Computed values

1. individual S atom on the (100) surface of Au: r2SCAN+rVV10 (remark: this method missed its lab check on barriers) activation energy for adatom hopping along the easiest direction 0.443 eV
2. single Cl adatom on clean Si(100)-p(2×2) with buckled dimers: HSE06//r2SCAN+rVV10 (remark: the same calculation in r2SCAN+rVV10 missed its lab check on barriers) activation energy for adatom hopping along the easiest direction 1.321 eV, hopping diffusion barrier E$_{hop}$ along the next-easiest direction after the easiest 1.672 eV
3. one copper adatom on a 1×1 commensurate ruthenium overlayer two atomic layers thick on Pt(111): RPBE (remark: not checked against measurements; the added element's arrangement is assumed) activation energy for adatom hopping along the easiest direction 0.097 eV
4. individual Sn atom on the (100) surface of Pd: PBEsol (remark: the same calculation in r2SCAN+rVV10 missed its lab check on barriers) activation energy for adatom hopping along the easiest direction 0.916 eV, adatom–surface atom exchange barrier, E$_{ex}$ 0.899 eV
5. single Co adatom on the Co/Cu(100) surface alloy with 25% Co in the top layer: RPBE (remark: not checked against measurements; the added element's arrangement is assumed) activation energy for adatom hopping along the easiest direction 0.950 eV
6. a single Mn adatom on Ir(111) under 1.5% of biaxial tension: r2SCAN+rVV10 (remark: not checked against measurements) activation energy for adatom hopping along the easiest direction 0.199 eV
7. N monomer on bare TaC(100): RPBE (remark: the same calculation in r2SCAN+rVV10 missed its lab check on barriers) activation energy for adatom hopping along the easiest direction 1.418 eV
8. a single Al adatom on Al(111) with Ag in a quarter of its top layer: PBEsol (remark: not checked against measurements; the added element's arrangement is assumed) activation energy for adatom hopping along the easiest direction 0.168 eV, adatom–surface atom exchange barrier, E$_{ex}$ 0.432 eV
9. a single Mg adatom on bare TiC(100): RPBE (remark: the same calculation in r2SCAN+rVV10 missed its lab check on barriers) activation energy for adatom hopping along the easiest direction 0.204 eV
10. Au/1T-PtSe$_{2}$ monolayer (single adatom): rev-vdW-DF2 (remark: the same calculation in r2SCAN+rVV10 missed its lab check on barriers) activation energy for adatom hopping along the easiest direction 0.177 eV
11. individual Fe atom on the (211) surface of Mo: r2SCAN+rVV10 (remark: this method missed its lab check on barriers; the slab's magnetism may be an artefact) activation energy for adatom hopping along the easiest direction 0.497 eV, adatom–surface atom exchange barrier, E$_{ex}$ 1.626 eV
12. isolated Au adatom on monolayer MoS$_{2}$ under 3% biaxial tensile strain: rev-vdW-DF2 (remark: the same calculation in r2SCAN+rVV10 missed its lab check on barriers) activation energy for adatom hopping along the easiest direction 0.041 eV
13. lone antimony adatom on monolayer WS$_{2}$: rev-vdW-DF2 (remark: the same calculation in r2SCAN+rVV10 missed its lab check on barriers; a closer site of lower spin may have been missed) activation energy for adatom hopping along the easiest direction 0.018 eV
14. individual Zr atom on the (211) surface of W: RPBE (remark: the same calculation in r2SCAN+rVV10 missed its lab check on barriers) activation energy for adatom hopping along the easiest direction 0.530 eV, hopping diffusion barrier E$_{hop}$ along the next-easiest direction after the easiest 2.621 eV, adatom–surface atom exchange barrier, E$_{ex}$ 2.137 eV
15. isolated Co adatom on Ru(0001) with 25% Ir in the top layer: RPBE (remark: not checked against measurements; the added element's arrangement is assumed) activation energy for adatom hopping along the easiest direction 0.230 eV
16. a single Al adatom on Re(0001): PBEsol (remark: the same calculation in r2SCAN+rVV10 missed its lab check on barriers) activation energy for adatom hopping along the easiest direction 0.221 eV
17. isolated hafnium adatom on TiN(111) with NH groups filling all nitrogen sites of the next growth layer: RPBE (remark: the same calculation in r2SCAN+rVV10 missed its lab check on barriers; the adatom is metastable, as it's lower once it enters or rearranges the surface; it has partly or wholly broken a bond of the surface; an idealized termination) activation energy for adatom hopping along the easiest direction 1.438 eV
18. isolated rhenium adatom on the clean (0001) face of alpha-phase Al$_{2}$O$_{3}$: r2SCAN+rVV10 (remark: this method missed its lab check on barriers) activation energy for adatom hopping along the easiest direction 0.240 eV
19. a single Cr adatom on Rh(100): r2SCAN+rVV10 (remark: this method missed its lab check on barriers; the program warned about an electronic state; functionals disagree on its spin) activation energy for adatom hopping along the easiest direction 0.630 eV, adatom–surface atom exchange barrier, E$_{ex}$ 1.339 eV